Calculations on O-site N in amorphous In-Zn mixed oxide ([In]:[Zn] = 1:1) (on the oxygen site formerly bound to zinc at 1.96 and 2.22 Å and to indium at 2.09 and 2.14 Å) with DD-PBE0 (remark: a learned potential made the glass; not checked against measurements, and a related check on crystals missed; one site in one model; includes a lasting rearrangement of the glass) yield a (+/-) transition level below the conduction band of 0.52 eV and a (+/-) transition level above the valence band of 2.22 eV.

Calculations on chlorine incorporated in place of oxygen in the amorphous Ga2O3 network (O site originally coordinated by three Ga atoms at 1.81, 1.89 and 1.90 Å) with HSE06 (relaxed in HSE06) (remark: a learned potential made the glass; not checked against measurements; one site in one model; the ion has left its site, so it's more like an interstitial near a neutral vacancy) yield a (+/-) transition level below the conduction band of 0.34 eV.

Calculations on interstitial H in a non-crystalline In-Ga-Zn mixed oxide (In:Ga:Zn = 1:2:1 by moles of metal) (N = 171 atoms, sample 1) with r²SCAN (remark: a learned potential made the glass; not checked against measurements; the RPA puts such levels lower in energy) yield an E_CBM − ε(+1/-1) for the lowest-energy site at each q (hydride only at q = -1) of -0.81 eV and an E_CBM − ε(+1/-1), each charge state in its own ground-state site of -0.77 eV.

With HISS, we obtain for N on O's site in amorphous In-Ga-Zn oxide (In:Ga:Zn = 4:1:1) (at an O site originally bonded to Ga at 1.98 Å, Zn at 2.05 Å, In at 2.11 Å, In at 2.21 Å) (remark: a learned potential made the glass; not checked against measurements, and a related check on crystals missed; one site in one model; may include the glass's own relaxation; includes a lasting rearrangement of the glass) a (+/-) transition level below the conduction band of 0.90 eV and a (+/-) transition level above the valence band of 2.32 eV.